Simulation summary

With DFT (PBE), we obtain for InGa3N4 (Cm) (+1% biaxial strain in the (100) plane, other dimensions held) a directionally averaged hole effective mass (harmonic mean) of 0.277 m0, an E_strained − E_unstrained of 2.834 meV atom⁻¹ and an average in-plane stress (tensile positive) of 3.602 GPa.